DFT results

[r²SCAN+D3(BJ)] LiH₂N in C2/c, monoclinic, two-dimensional crystal, layer count 2: hole effective mass m_h* harmonically averaged over directions = 1.033 m₀
[GGA-PBEsol] Cs₄Li₄SeS₃ in Cm, monoclinic (remark: doubtful: it relaxed to a cell whose proportions differ from the given one's by over 8%): hole effective mass m_h* harmonically averaged over directions = 1.271 m₀, formation energy referenced to the Cmcm phases of CsLiSe and CsLiS = 0.876 meV atom⁻¹